- GaAl6Sb7 (I-4m2): PET-OMat-S (machine-learned potential) bulk modulus B 49 GPa
- RuMoCN (P-6m2), at 2 GPa: PBEsol density of electronic states g(E) within roughly 0.2 eV on either side of the Fermi level 0.678 states/eV per atom
- Y2GeSnO7 (Cm), -1.5% biaxial strain in the (010) plane: PBE average electron effective mass 0.45 m_e
- KNaTa₂O₆ (P4/mmm): PBEsol mean atomic volume 12 Å³ per atom